First-principles data

GGA-PBEsol predicts that the band of the bend of SH bonded to Mo (one mode per cell) at the reacting site after the step O-MoCl4* + H2S → O-MoCl3(SH)* + HCl (earlier: MoCl5 binds at O-H and loses Cl as HCl) on (101) surface of α-cristobalite SiO$_2$ with 4.9 Q³ silanols/nm² (1.6 nm² cell) (remark: such values missed their lab check in r2SCAN+rVV10; the product may have lower forms) has a harmonic wavenumber of 687 cm-1.